DFT results

oxygen interstitial (O_i) in amorphous Ga-Zn oxide with Ga:Zn = 1:1, mean over sites by HISS (remark: a learned potential made the glass; not checked against measurements; it may sooner change its charge at most sites; a lower hop is often missed) → lowest single-hop barrier (charge 0, the O-O bond passes to another pair of O) 1.75 eV
hydrogen interstitial (H_i) in amorphous Sn-Zn oxide with Sn:Zn = 1:2, mean over sites by HSE06 (relaxed in HSE06) (remark: a learned potential made the glass; not checked against measurements; in r2SCAN it would probably ionise first at some sites) → lowest single-hop barrier (charge -1, H moves among the metals) 0.98 eV
Cl dopant at the O site of amorphous In-Zn-O with cation ratio In:Zn = 1:2, mean over sites by HSE06 (relaxed in HSE06) (remark: a learned potential made the glass; not checked against measurements; a lower hop is often missed; one hop doesn't show how mobile it is) → lowest single-hop barrier (charge +1, Cl moves to another place) 1.93 eV
interstitial H in a non-crystalline In-Si-Zn mixed oxide (In:Si:Zn = 3:1:2 by moles of metal), mean over 4 sites with 2 In around the site by HSE (remark: a learned potential made the glass; not checked against measurements; in r2SCAN it would probably ionise first at some sites) → lowest single-hop barrier (charge -1, H moves among the metals) 1.07 eV